DFT results

[rVV10+U] Sm2ZnSi (space group P4/mmm) (remark: doubtful): density of states within about 0.2 eV of the Fermi level = 0.661 states/eV per atom
[DFT-r2SCAN] CrRu3 (space group Imm2): density of states within about 0.2 eV of the Fermi level = 0.972 states/eV per atom, mean Fermi velocity = 4.164 10⁵ m/s
[PBEsol+SOC] MgSn2P2 (space group R-3m): density of states within about 0.2 eV of the Fermi level = 0.276 states/eV per atom
[HSEsol] Mg7Sn (space group Fm-3m), +1% biaxial strain in the (001) plane: density of states within about 0.2 eV of the Fermi level = 0.294 states/eV per atom
[DFT-PBEsol] Zr2InN (space group R3m): density of states within about 0.2 eV of the Fermi level = 0.450 states/eV per atom, mean Fermi velocity = 3.779 10⁵ m/s
[r²SCAN+SOC] blue gold (AuIn2), uniaxial [111] strain of -1.5%: density of states within about 0.2 eV of the Fermi level = 0.325 states/eV per atom, mean Fermi velocity = 11.44 10⁵ m/s, energy relative to the unstrained cell = 0.674 meV/atom, uniaxial stress, positive in tension = -0.960 GPa
[DFT-PBEsol] ZrIrSi (space group P-62m): density of states within about 0.2 eV of the Fermi level = 0.310 states/eV per atom
[DFT-PBEsol] TiMn2Ga5 (space group I4/mmm): density of states within about 0.2 eV of the Fermi level = 0.427 states/eV per atom, spin polarisation near the Fermi level = -2.94 %, largest spin moment on one atom = 2.331 μB
[DFT-HSE06] Lu2TeS (space group R3m): density of states within about 0.2 eV of the Fermi level = 0.139 states/eV per atom, shear modulus (Hill average) = 52.67 GPa, Young's modulus (Hill average) = 130.9 GPa, energy relative to the R-3m structure = -44.05 meV/atom, Poisson's ratio (Hill average) = 0.243, longitudinal speed of sound in a polycrystal = 4.117 km/s
[DFT-r2SCAN] W2Mo2CrN5 (space group P3m1), -0.75% uniaxial strain along [0001]: density of states within about 0.2 eV of the Fermi level = 0.648 states/eV per atom, energy relative to the unstrained cell = 1.229 meV/atom, uniaxial stress, positive in tension = -4.924 GPa
[MS1] AgCu3Bi3 (space group I4mm): density of states within about 0.2 eV of the Fermi level = 0.392 states/eV per atom
[LAK] ZrTi3Si3Ge (space group Pm), +5.4% shear strain between [100] and [010]: density of states within about 0.2 eV of the Fermi level = 0.357 states/eV per atom
[v2-sregTM] Ta4SiC2P (space group P-6m2): density of states within about 0.2 eV of the Fermi level = 0.252 states/eV per atom
[GAM] La5PSb4 (space group I4/mmm), +1.2% biaxial strain in the (001) plane: density of states within about 0.2 eV of the Fermi level = 0.118 states/eV per atom, energy relative to the unstrained cell = 1.689 meV/atom, mean in-plane stress, positive in tension = 1.218 GPa
[DFT-PBEsol] CuFe2CoNi (space group P4mm): density of states within about 0.2 eV of the Fermi level = 0.950 states/eV per atom, spin polarisation near the Fermi level = -23.56 %, largest spin moment on one atom = 2.553 μB
[DFT-PBEsol] Heusler MnFe2Si, biaxially strained by -1% in the (001) plane: density of states within about 0.2 eV of the Fermi level = 0.943 states/eV per atom, mean Fermi velocity = 1.360 10⁵ m/s, spin polarisation near the Fermi level = 97.60 %, largest spin moment on one atom = 2.405 μB, magnetocrystalline anisotropy (positive for an easy axis) = -0.005 meV/atom, magnetocrystalline anisotropy per volume (positive for an easy axis) = -0.078 MJ/m³